According to DFT (r2SCAN), interstitial-type C defect near the boundary of a SiO2 layer on Si3N4 (1.3 Å into the amorphous SiO2 from interface 2, bonded to 1 N + 1 O + 1 Si at charge +2, bonded to 1 O + 2 Si at charge -2) (remark: one site in one model; the defect moves or rebonds away from this site; the same calculation in HSE06 missed its lab check) has a U_eff = E(q+1) + E(q−1) − 2E(q) at q = -1 of 1.28 eV.

At the LAK on r2SCAN geometries level, an O atom (bonded to 1 In and 3 Zn; 2.47 Å from the defect) at an O vacancy holding one H (charge +1; as H on metal; the missing O was bonded to 1 Ga and 2 Zn; nearest metals Ga at 1.8 Å, Zn at 1.9 Å, Zn at 2.1 Å, Zn at 2.9 Å and Ga at 3.3 Å) in amorphous indium gallium zinc oxide with an atomic ratio of In:Ga:Zn = 2:1:3 (remark: such values missed their lab check; a learned potential made the glass) shows a ¹⁷O NMR quadrupolar coupling parameter C_Q of 1.52 MHz.

According to DFT (r2SCAN), a substitutional silicon impurity at the gallium site paired with a gallium vacancy defect in wurtzite GaN [P63mc, #186] (charge -2, C1 symmetry, local vibrational mode: the 6th highest of 6 found about its light atoms, in a phonon gap) (remark: the defect has a further local mode, which wasn't calculated) has a fractional contribution of the defect's silicon atom to the kinetic energy of the mode of 0.44, a fraction of the mode's kinetic energy on an N atom 1.80 Å from the defect's Si (larger fraction of 2 such atoms) of 0.13, a fraction of the mode's kinetic energy on one N atom 1.79 Å from the defect Si atom of 0.09, a fraction of the mode's kinetic energy on an N atom 1.80 Å from the defect's Si (smaller fraction of 2 such atoms) of 0.05, a kinetic energy distribution (KED) fraction for one gallium atom in the vicinity of the defect of 0.03 and a vibration angle of the defect's Si atom with respect to the c-axis of 23 °.

According to HSE06 on r2SCAN+rVV10 geometries, a bilayer of GaSe-type Ga2SeTe (Te-Ga-Ga-Se from the bottom) on ZrSe2 in AbC BccB stacking (stacking written from the bottom layer up, anion sites capitalized, lattice mismatch fully accommodated by strain) (remark: not checked against measurements) has a VBM at Γ relative to the vacuum level above of -5.649 eV, a fraction of the VBM state localized on layer 1 from the bottom of 0.00 %, a fraction of the VBM state localized on layer 2 from the bottom of 100 %, an EC(M) − E_vac,top of -5.246 eV, a fraction of the CBM probability density in layer 1 from the bottom of 99 % and a fraction of the CBM probability density in layer 2 from the bottom of 1 %.

At the HSE06 on r2SCAN geometries level, a Ga atom (bonded to 4 O; to 5 O without the defect; 3.96 Å from the defect) at an O vacancy (charge +2; the missing O was bonded to 4 Zn; nearest metals Zn at 1.9 Å, Zn at 2.0 Å, Zn at 2.2 Å, Zn at 2.5 Å and Zn at 3.4 Å) in amorphous indium gallium zinc oxide with an atomic ratio of In:Ga:Zn = 1:1:4 (remark: such values missed their lab check; a learned potential made the glass; includes a lasting rearrangement of the glass) shows a ⁷¹Ga quadrupolar coupling constant C_Q of -19.0 MHz.

At the PBE0-D3(BJ)/SMD//B3LYP-D4 with 12 explicit outer waters level, the redox couple [GeF(OH)3(H2O)] + 2 e⁻ ⇌ [GeOF(OH)]²⁻ + 2 H2O (aq) (remark: the method's mean absolute error on like measurements is 0.19 V) shows a standard electrode potential vs SHE of -0.73 V.

At the LAK on r2SCAN geometries level, a Ga atom (bonded to 5 O at 1.82 to 2.12 Å) in non-crystalline In-Ga oxide of metal composition In:Ga = 1:2 (pristine, quenched model 4) (remark: such values missed their lab check; a learned potential made the glass) shows a ⁷¹Ga quadrupolar coupling constant C_Q of 15.3 MHz.

According to HSE06 on r2SCAN geometries, an ordered alloy with Sn on 1 of 8 Al sites in AlN [P63mc] (wurtzite structure, neutral Al7SnN8 cell of symmetry Cm, in tension along [0001], other stresses relaxed) (remark: the cell distorts with no load, and only one orientation of that was followed; on a coarse k-mesh that may miss the band edges) has an energy gap Eg at the strain where the r2SCAN stress is largest (top of the filled states to bottom of the empty states, vanishing if the solute adds free electrons or holes) of 0.00 eV.

According to optB88-vdW//rev-vdW-DF2, the elementary step Ru(cymene)(chd)(ads) → Ru(cyclo[C(CH(CH2)(CH3))CHCHC(CH3)CHCH])(chd)(ads) + H(ads) on Ru(10-15) at a CO precoverage of 5.9 nm⁻² (1.69 nm² cell, chd: 1,3-cyclohexadiene, cymene: p-cymene) (remark: the same calculation in rev-vdW-DF2 missed its lab check on clean surfaces' barriers; any barrier to entering the layer is left out) has a saddle-point energy with respect to the gaseous reactant of -3.26 eV.

According to DFT (r2SCAN), a substitutional sulfur impurity at the oxygen site paired with a substitutional titanium impurity at the hafnium site in m-HfO2 (charge state +4, 3-fold coordinated O site, C1 symmetry) has an average distance between the defect S atom and 2 neighboring O atoms of 1.580 Å and a net μ_spin of 0 μB.

At the DFT (r2SCAN) level, an O atom (bonded to 4 Zn; 2.97 Å from the defect) at interstitial H (charge +1; as a hydroxyl; nearest metals Zn at 2.5 Å, In at 2.6 Å, Zn at 2.6 Å, Zn at 2.6 Å and In at 3.0 Å) in non-crystalline In-Zn oxide of metal composition In:Zn = 1:2 (remark: such values missed their lab check; a learned potential made the glass; includes a lasting rearrangement of the glass) shows a ¹⁷O NMR quadrupolar coupling parameter C_Q of 1.26 MHz and an asymmetry parameter of the nuclear quadrupole interaction of 0.68.

According to DFT (r2SCAN), an O atom (bonded to 3 In and 1 Zn; to 2 In and 2 Zn without the defect; 2.19 Å from the defect) at an O vacancy (charge +2; the missing O was bonded to 2 In and 2 Zn; nearest metals Zn at 2.0 Å, In at 2.2 Å, Zn at 2.3 Å, In at 2.4 Å and In at 3.6 Å) in amorphous In-Zn oxide (In:Zn = 2:1) (remark: not checked against measurements; a learned potential made the glass; includes a lasting rearrangement of the glass; without the cell's charged background, about 0.2 eV higher per unit of positive charge; with the core hole its sign may differ) has an initial-state oxygen 1s core-electron binding energy minus its mean value in the film without defects of 0.09 eV and a defect-induced initial-state shift in the O 1s binding energy of the same atom of 0.23 eV.

According to DFT (r2SCAN), diffusion of the pair of substitutional Mg and a vacancy on Al sites along the Σ5 (310)[001] symmetric tilt grain boundary in θ-CuAl2 (remark: not checked against measurements) has a point-defect segregation energy from bulk CuAl2 (negative if exothermic) of -0.71 eV.

According to hybrid DFT (HSE06), a substitutional boron impurity at the magnesium site paired with a substitutional titanium impurity at the magnesium site in B1 MgO (minimum-energy configuration at every charge state) (remark: an unsure charge correction; not checked against measurements) has a relaxation volume of the defect with charge +3, electron chemical potential at the VBM of 6.7 Å^3 and a defect relaxation volume in charge state +3 at EF = E_CBM of 37.7 Å^3.

According to DFT-PBEsol, intermetallic CoFe [Pm-3m, #221] (tensile loading in the [111] direction, uniaxial stress state) has a true stress in tension at 1% strain of 3.40 GPa, a true stress in tension at 2.5% strain of 7.98 GPa, a true stress in tension at 5% strain of 14.3 GPa, a true stress in tension at 7.5% strain of 19.2 GPa, a true stress in tension at 10% strain of 22.7 GPa and a true stress in tension at 12.5% strain of 25.4 GPa.

According to HSE06 ΔSCF on r2SCAN+rVV10 geometries, a C atom (bonded to O and 2 C) of intact adsorbed hexafluoroacetylacetone (enol) on (0001)-oriented hexagonal La2O3 with a hydroxylated surface carrying 10.0 OH sites per nm² (surface coverage 0.83 nm⁻²) (remark: not checked against measurements; one of several forms of this termination; the surface is metastable, as it has a lower form; a bond of the surface opens; a little less sure, as it converged slowly) has a C 1s BE shift from the C site in an isolated Hhfac molecule coordinated to O and 2 C (adjacent non-hydrogen atoms at 1.31, 1.36 and 1.52 Å) of -4.01 eV.

According to hybrid DFT (HSE06), interstitial hydrogen near the interface between amorphous Al2O3 and the underlying amorphous SiO2 (3.0 Å deep in the amorphous Al2O3 measured from interface #1, number of bonds: 1 to O for charge +1 e, 2 to Al for charge -1 e) (remark: one site in one model; includes a wider rearrangement of the stack; the H stays a proton, with its electrons on the stack's own atoms; its depth differs with its charge; this method missed its lab check) has a U_eff = E(q+1) + E(q−1) − 2E(q) at q = 0 of -1.86 eV.

According to LAK on r2SCAN geometries, a Zn atom (bonded to 4 O; 2.45 Å from the defect) at interstitial H (charge -1; as a hydroxyl; nearest metals Zn at 2.4 Å, Zn at 2.4 Å, Zn at 2.4 Å, Zn at 2.7 Å and Ga at 2.9 Å) in non-crystalline Ga-Zn oxide of metal composition Ga:Zn = 1:2 (remark: such values missed their lab check; a learned potential made the glass; it may ionize in a larger cell; metals trap two of the electrons, and in HSE06 such forms are almost never as stable as charge +1; includes a lasting rearrangement of the glass) has a C_Q(⁶⁷Zn) of -26.2 MHz.

At the PBEsol ΔSCF on HSE06 geometries level, an O atom (bonded to 2 Si at 1.60 to 1.64 Å with an angle of 123°; 3.5 Å from the defect's centre; 5.9 Å into the amorphous SiO2 from the other interface) at an O vacancy (charge 0; 5.7 Å into the amorphous SiO2 from the interface) in a stack of amorphous InGaZnO4 with an amorphous SiO2 overlayer (model #2) (remark: atoms' shifts narrowly missed their lab check; one small model of the interface; includes this model's interface dipole) shows an O 1s CLS vs. mean BE inside defect-free a-InGaZnO4 of 1.28 eV, an O 1s binding energy shift due to initial-state effects, relative to the line averaged over the interior of the amorphous InGaZnO4 before the defect is introduced of -0.54 eV and a final-state contribution to the O 1s core-level shift relative to the mean line inside defect-free amorphous InGaZnO4 of 1.82 eV.

According to r2SCAN molecular dynamics, a recoil event initiated on the gallium sublattice of InGaAs2 (indium gallium arsenide) (CuAu-ordered zinc-blende lattice, recoiling atom coordinated by 4 As, 144-atom supercell at 0 K, launched along [0.33 -1 -0.5] (25° from the nearest bonded neighbour), 1.0 Å impact parameter on the As atom 2.3 Å ahead, one trajectory, recoil energy 11.9 eV) has a kinetic energy of the primary knock-on atom at 654.13 fs of 0.20 eV and a kinetic energy of the primary knock-on atom at 976.63 fs of 0.14 eV.

At the HSE06 on r2SCAN+rVV10 geometries level, indium-doped wurtzite ZnO (8.33% of the cation sites) with 4.17% compensating cation vacancies (0 GPa, Zn42In4O48 quasirandom supercell, single configuration) (remark: this method missed its lab check) shows a calculated E_gap (counting any defect levels) of 2.34 eV.

According to HSE06 ΔSCF on r2SCAN geometries, a Ga atom (with a share of the trapped electrons; neighbours O at 1.90, 1.90 and 1.91 Å; nearest metal In at 2.65 Å; 1.7 Å from the defect) at an O vacancy holding one H (charge -1; as H on metal; the missing O was bonded to 1 In and 2 Ga; nearest metals Ga at 1.7 Å, In at 1.8 Å, Ga at 2.2 Å, Ga at 3.2 Å and Ga at 3.3 Å) in non-crystalline In-Ga oxide of metal composition In:Ga = 1:5 (remark: not checked against measurements; a learned potential made the glass; metals trap two of the electrons, and in HSE06 such forms are almost never as stable as charge +1; without the cell's charged background, about 0.2 eV higher per unit of positive charge) has a ΔBE(Ga 2p) relative to the Ga mean in the defect-free film of -0.69 eV.

According to DFT (r2SCAN), a Zn atom (bonded to 4 O; 3.41 Å from the defect) at an O vacancy with one H 2.6 Å away (charge +1; as H on metal; the missing O was bonded to 1 In and 3 Zn; the metals nearest to the vacant site are Zn at 2.4 Å, Zn at 2.6 Å, Zn at 2.7 Å, In at 2.9 Å and Zn at 3.1 Å) in amorphous In-Zn oxide (In:Zn = 1:5) (remark: not checked against measurements; a learned potential made the glass; includes a lasting rearrangement of the glass; without the cell's charged background, about 0.2 eV higher per unit of positive charge; with the core hole its sign may differ) has an initial-state zinc 1s core-electron binding energy minus its mean value in the film without defects of 0.15 eV and a defect-induced initial-state shift in the Zn 1s binding energy of the same atom of 0.01 eV.

At the PBEsol on rescaled r2SCAN geometries level, one Ar atom captured by the Co monovacancy in CoSi2 (cobalt silicide) [Fm-3m, #225] (Ar adjacent to 8 Si, incl. Co vacancy formation, μ_Ar from Ar(g), μ_Co from pure Co) (remark: not checked against measurements) shows a solution energy without ZPE correction of 8.01 eV and a solution energy with zero-point vibrational energy (ZPVE) evaluated at the r2SCAN level of 8.05 eV.